First-principles data

cubic RuGa (#221), slip along [001] on the (110) plane by RPBE on r²SCAN geometries (remark: not checked against measurements) => unstable stacking energy, atoms relaxed only perpendicular to the fault plane 682 mJ/m²
cubic Laves phase Al2Y, DFT-r2SCAN optimised crystal structure by r²SCAN + Boltzmann transport with a constant mean free path (remark: not checked against measurements) => three-axis-averaged transverse orbital Δρ/ρ(0) at Bℓ = 100 T nm (ℓ the mean free path) 2.0 %, three-axis-averaged transverse orbital Δρ/ρ(0) at Bℓ = 1000 T nm (ℓ the mean free path) 51 %, relative resistivity change from orbital motion in a longitudinal magnetic field, averaged over three axes at Bℓ = 100 T nm 1.2 %, relative resistivity change from orbital motion in a longitudinal magnetic field, averaged over three axes at Bℓ = 1000 T nm 21 %
bcc Mo(110) / 1 atomic plane of hcp Ti(0001) / bcc Mo(110) junction, lowest layer listed first, matched at 15:14:15 surface cells, strain within 0.9%, close-packed rows parallel by PBEsol + Landauer transport (remark: the same calculation in r2SCAN missed its lab check on sharp joins of pure metals; an idealized interface; a layer is distorted or partly rebuilt) => resistance-area product 0.685 fΩ m², electron reflection coefficient R (mean) 45.0 %, area-normalized Landauer conductance 0.6572 ×10¹⁵ S/m²
gas-phase reaction TiBr4 + H2O → TiBr3(OH) + HBr by ωB97M(2)//PBE0-D3(BJ) (remark: not checked against measurements) => ΔH_298K for the reaction 22.7 kJ/mol